crystal & space group & case & functional & remark & result \\
\hline
C-type lanthanum sesquioxide & - & Arᵢ, dopant-favourable growth limit, μ_Ar − μ_Ar(elemental) = 0 eV & r²SCAN with HSE06 band edges & a lower state may be missing; the guest may have taken a host atom's site; not checked against measurements & formation energy with Fermi level at valence band top (charge +2) 2.17 eV \\
MgZnSe2 & P-4m2 & Si on Se's site, an ordered alloy, in the growth that favours it most, with chemical potentials relative to the elements of 0 eV for Si and -1.66 eV for Se & r²SCAN+rVV10 with HSE06 band edges & not checked against measurements & formation energy with Fermi level at valence band top (charge +2) 1.20 eV; formation energy with Fermi level at valence band top (charge +1) 2.29 eV; formation energy with Fermi level at valence band top (charge 0) 3.04 eV; formation energy with Fermi level at valence band top (charge -1) 4.82 eV; formation energy with Fermi level at valence band top (charge -2) 7.76 eV; formation energy with Fermi level in mid gap 3.04 eV \\
Al₃YN₄ & Cm, #8 & Ce_{Al}, ordered alloy, lattice site 2a, coordination shell N ×4 at avg. 1.96 Å, best-case growth for forming this defect, Δμ(Ce) = -2.37 eV, Δμ(Al) = -2.23 eV w.r.t. the pure elements & r²SCAN with HSE06 band edges & the host itself is unstable; the chemical potentials are unsure; not converged with the cell's size; the defect may not keep this charge in a larger cell; not checked against measurements & formation energy with Fermi level at valence band top (charge -2) 8.54 eV \\
InAl3P4 & P-43m & Ca on In's site, an ordered alloy, with the pure elements as reservoirs & DFT-HSE06 & not converged with the cell's size; a lower state may be missing; not checked against measurements & formation energy with Fermi level at valence band top (charge 0) 1.00 eV \\